With r2SCAN+U+rVV10, we obtain for NiS2O6F2 (P-3) a Ni root mean square displacement (1D RMSD) at 0 K of 0.044 Å, a S root mean square displacement (1D RMSD) at 0 K of 0.044 Å, an O root mean square displacement (1D RMSD) at 0 K of 0.063 Å and a F root mean square displacement (1D RMSD) at 0 K of 0.068 Å. With r2SCAN meta-GGA, we obtain for LiGaS₂ (Pna2₁) a Li root mean square displacement (1D RMSD) at 0 K of 0.091 Å, a Ga root mean square displacement (1D RMSD) at 0 K of 0.044 Å and a S root mean square displacement (1D RMSD) at 0 K of 0.054 Å. With r2SCAN+rVV10, we obtain for Sr₄PbI₄ (C2/m) a Sr root mean square displacement (1D RMSD) at 0 K of 0.049 Å, a Pb root mean square displacement (1D RMSD) at 0 K of 0.038 Å and an I root mean square displacement (1D RMSD) at 0 K of 0.050 Å. With r2SCAN+rVV10, we obtain for spinel CuCr₂Te₄ a Cu root mean square displacement (1D RMSD) at 0 K of 0.047 Å, a Cr root mean square displacement (1D RMSD) at 0 K of 0.044 Å and a Te root mean square displacement (1D RMSD) at 0 K of 0.037 Å. With r2SCAN+U, we obtain for SrCo₂O₄ (P2₁/m) a Sr root mean square displacement (1D RMSD) at 0 K of 0.036 Å, a Co root mean square displacement (1D RMSD) at 0 K of 0.032 Å and an O root mean square displacement (1D RMSD) at 0 K of 0.049 Å. With r2SCAN meta-GGA, we obtain for B2 YMg (Pm-3m) an Y root mean square displacement (1D RMSD) at 0 K of 0.046 Å and a Mg root mean square displacement (1D RMSD) at 0 K of 0.063 Å. Calculations on Tb₃FeGaS₇ (P6₃) with r2SCAN meta-GGA yield a Tb root mean square displacement (1D RMSD) at 0 K of 0.037 Å, a Fe root mean square displacement (1D RMSD) at 0 K of 0.051 Å, a Ga root mean square displacement (1D RMSD) at 0 K of 0.042 Å and a S root mean square displacement (1D RMSD) at 0 K of 0.051 Å. Calculations on Ba2TmInSe5 (Cmc21) with r2SCAN+rVV10 yield a Ba root mean square displacement (1D RMSD) at 0 K of 0.040 Å, a Tm root mean square displacement (1D RMSD) at 0 K of 0.036 Å, an In root mean square displacement (1D RMSD) at 0 K of 0.042 Å and a Se root mean square displacement (1D RMSD) at 0 K of 0.044 Å. With r2SCAN meta-GGA, we obtain for D0a MoNi₃ a Mo root mean square displacement (1D RMSD) at 0 K of 0.032 Å and a Ni root mean square displacement (1D RMSD) at 0 K of 0.039 Å. Calculations on RhPTe (P2₁3) with r2SCAN meta-GGA yield a Rh root mean square displacement (1D RMSD) at 0 K of 0.031 Å, a P root mean square displacement (1D RMSD) at 0 K of 0.043 Å and a Te root mean square displacement (1D RMSD) at 0 K of 0.031 Å. Calculations on NiPd₃S₄ (P4₂/m) with r2SCAN meta-GGA yield a Ni root mean square displacement (1D RMSD) at 0 K of 0.041 Å, a Pd root mean square displacement (1D RMSD) at 0 K of 0.036 Å and a S root mean square displacement (1D RMSD) at 0 K of 0.045 Å. With r2SCAN meta-GGA, we obtain for Be₂C (Fm-3m) a Be root mean square displacement (1D RMSD) at 0 K of 0.058 Å and a C root mean square displacement (1D RMSD) at 0 K of 0.048 Å. Calculations on Sr₃BiP (Pnma) with r2SCAN+rVV10 yield a Sr root mean square displacement (1D RMSD) at 0 K of 0.049 Å, a Bi root mean square displacement (1D RMSD) at 0 K of 0.041 Å and a P root mean square displacement (1D RMSD) at 0 K of 0.053 Å. With r2SCAN meta-GGA, we obtain for YNiAl2 (Cmcm) an Y root mean square displacement (1D RMSD) at 0 K of 0.039 Å, a Ni root mean square displacement (1D RMSD) at 0 K of 0.042 Å and an Al root mean square displacement (1D RMSD) at 0 K of 0.051 Å. Calculations on Na₂Tm₂B₂TeO₁₀ (P2₁/c) with r2SCAN meta-GGA yield a Na root mean square displacement (1D RMSD) at 0 K of 0.070 Å, a Tm root mean square displacement (1D RMSD) at 0 K of 0.029 Å, a B root mean square displacement (1D RMSD) at 0 K of 0.052 Å, a Te root mean square displacement (1D RMSD) at 0 K of 0.028 Å and an O root mean square displacement (1D RMSD) at 0 K of 0.056 Å. With r2SCAN meta-GGA, we obtain for Ti₆Si₂B (P-62m) a Ti root mean square displacement (1D RMSD) at 0 K of 0.040 Å, a Si root mean square displacement (1D RMSD) at 0 K of 0.046 Å and a B root mean square displacement (1D RMSD) at 0 K of 0.060 Å.